DFT results

Q: What does r2SCAN+rVV10 give for cesium metaphosphate (CsPO3) in P2_1?
A: The calculated density is 3.75 g/cm3, the formation energy ΔEcp relative to the most competing phases is 23 meV per atom and the crystal binding energy relative to isolated atoms is 5.05 eV/atom.

Task: estimate the r2SCAN result for sodium molybdate (Na2MoO4) in I-42d.
Answer: calculated density 2.92 g/cm3 and crystal binding energy relative to isolated atoms 4.93 eV/atom
As measured, Na2MoO4 (cubic, H1_1 type, Fd-3m) has a density of 3.6 g/cm³.